DFT results

an extra Mg atom in amorphous Nb2O5, Fermi level at mid-gap; PBEsol on r2SCAN geometries (remark: not checked against measurements; a learned potential made the glass); stable charge state q 2 e
cubic gallium monoarsenide in #216, Zn_i at the Ga core of the vacancy-type Frank partial, b = 1/3⟨111⟩, line direction ⟨110⟩, stacking fault on (111), lowest-energy core structure found, one defect per 16.0 Å of dislocation line; HSE06 on r2SCAN geometries (remark: not checked against measurements); most stable charge state at the dislocation core with the Fermi level at mid-gap 0.00 e; lowest-formation-energy charge state in the bulk crystal, E$_F$ at midgap 2 e; Fermi level above the bulk VBM at which the defect at the core changes between charge states +2 and 0 0.26 eV; ε(+2/0) − E$_{VBM}$ in the bulk 0.78 eV
Mo atom dissolved interstitially in amorphous Al$_3$O$_3$N, E$_F$ = E$_g$/2 above the VBM; r2SCAN meta-GGA (remark: not checked against measurements; a learned potential made the glass; a higher charge may be more stable); stable charge state q 2 e
SiC in F-43m, interstitial Na at the perfect screw dislocation, Burgers vector 1/2⟨110⟩, line along ⟨110⟩, core structure: glide set, reconstructed with a double period, one defect per 12.3 Å of line; HSE06 on r2SCAN geometries (remark: not checked against measurements); most stable charge state at the dislocation core with the Fermi level at mid-gap 1 e; lowest-formation-energy charge state in the bulk crystal, E$_F$ at midgap 1 e; Fermi level above the bulk VBM at which the defect at the core changes between charge states +3 and +1 0.96 eV; Fermi level above the bulk VBM at which the defect at the core changes between charge states +1 and 0 1.25 eV; Fermi level above the bulk VBM at which the defect at the core changes between charge states 0 and -1 1.86 eV
cubic germanium in #227, Al substituting for Ge at the Lomer dislocation, Burgers vector 1/2⟨110⟩, line along ⟨110⟩, glide plane (001), core structure: 5/7 ring, one defect per 16.1 Å of line; HSE06 on r2SCAN geometries (remark: not checked against measurements; an electronic state is unsure; the crystal between the cell's cores is strongly sheared); equilibrium charge state q at the dislocation core for E$_F$ = E$_{VBM}$ + 12% of E$_g$ -1 e; ground-state charge of the defect in bulk material away from the dislocation, Fermi level 12% of the gap above the valence band edge -1 e
Pt atom dissolved interstitially in amorphous InGaZnO$_4$, E$_F$ = E$_g$/2 above the VBM; PBEsol on r2SCAN geometries (remark: not checked against measurements; a learned potential made the glass); stable charge state q 2 e
cubic indium monophosphide in #216, substitutional Sn on the In site at the P-core 90° Shockley partial, Burgers vector 1/6⟨112⟩, line along ⟨110⟩, glide plane (111), core structure: glide set, with the double-period reconstruction, one defect per 16.7 Å of line; HSE06 on r2SCAN geometries (remark: not checked against measurements); most stable charge state at the dislocation core with the Fermi level at mid-gap 1 e; lowest-formation-energy charge state in the bulk crystal, E$_F$ at midgap 1 e
Ag atom dissolved interstitially in amorphous GeSe, E$_F$ = E$_g$/2 above the VBM; r2SCAN meta-GGA (remark: not checked against measurements; a learned potential made the glass; no lower charge was tried); stable charge state q -1 e
Rh dissolved interstitially in a-SiCN:H with 21% H, E$_F$ = E$_g$/2 above the VBM; PBEsol on r2SCAN geometries (remark: not checked against measurements; the glass is a bond-switching model; no lower charge was tried; the guest binds to a flaw of the glass in some cells); stable charge state q -1 e
cubic elemental silicon in #227, positive (interstitial-type) Frank partial with an Ag interstitial, Burgers vector 1/3⟨111⟩, line along ⟨110⟩, fault plane (111), core structure: 5/7 ring, with every atom fourfold, one defect per 15.4 Å of line; HSE06 on r2SCAN geometries (remark: not checked against measurements); most stable charge state at the dislocation core with the Fermi level at mid-gap 1 e; lowest-formation-energy charge state in the bulk crystal, E$_F$ at midgap 1 e; Fermi level above the bulk VBM at which the defect at the core changes between charge states +1 and 0 0.59 eV
an extra Ni atom in amorphous La2O3, Fermi level at mid-gap; r2SCAN+rVV10 on r2SCAN geometries (remark: not checked against measurements; a learned potential made the glass); stable charge state q 1 e
hexagonal gallium mononitride in #186, Ni interstitial at an a-type TED, Burgers vector 1/3⟨11-20⟩, line along [0001], glide plane (1-100), core structure: 5/7 ring, one defect per 10.4 Å of line; HSE06 on r2SCAN geometries (remark: not checked against measurements); equilibrium charge state q at the dislocation core for E$_F$ = E$_{VBM}$ + 51% of E$_g$ 0.00 e; ground-state charge of the defect in bulk material away from the dislocation, Fermi level 51% of the gap above the valence band edge 1 e; Fermi level above the bulk VBM at which the defect at the core changes between charge states 0 and -1 2.48 eV; ε(+2/+1) − E$_{VBM}$ in the bulk 1.30 eV; ε(+1/0) − E$_{VBM}$ in the bulk 2.35 eV